DFT results

r2SCAN+rVV10 run on Au (100) with a Ni3S2 (10-11) overlayer finished: ideal work of separation = 1.60 J/m^2, minimum distance across the interface d_min = 2.57 Å, work function difference (film minus the substrate) = -0.520 eV
r2SCAN+rVV10 run on As2Se3 (010) with a ScPtSb (110) overlayer finished: ideal work of separation = 0.969 J/m^2, minimum distance across the interface d_min = 2.57 Å, interfacial dipole shift = -0.420 eV
r2SCAN+rVV10 run on R-3m Ba2NF(10-14) on P-4m2 InGaAs2(001) [zincblende (100)], fit 2 finished: ideal work of separation = 1.22 J/m^2, minimum distance across the interface d_min = 1.84 Å, interfacial dipole shift = -2.12 eV
r2SCAN+rVV10 run on Ca3VN3 (100) with a t-ZrO2 (100) overlayer, coincidence cell 2 finished: ideal work of separation = 1.25 J/m^2, minimum distance across the interface d_min = 2.10 Å, interfacial dipole shift = 0.864 eV
r2SCAN+rVV10 run on Ru2B3 (10-10) with a TiSi (110) overlayer finished: ideal work of separation = 3.47 J/m^2, minimum distance across the interface d_min = 2.01 Å, work function difference (film minus the substrate) = -0.964 eV
r2SCAN+rVV10 run on CaPtF6 (01-12) with a Co2AlSi2 (01-11) overlayer (remark: this method failed a lab check: work of separation) finished: ideal work of separation = 2.23 J/m^2
r2SCAN+rVV10 run on t-HfO2 (001) with a NiSb (10-10) overlayer (remark: this method failed a lab check: work of separation) finished: ideal work of separation = 0.337 J/m^2
r2SCAN+rVV10 run on Sr2GeSe4 (100) with a Lu2WO6 (001) overlayer, coincidence cell 2 finished: ideal work of separation = 1.06 J/m^2, minimum distance across the interface d_min = 2.42 Å, interfacial dipole shift = 0.170 eV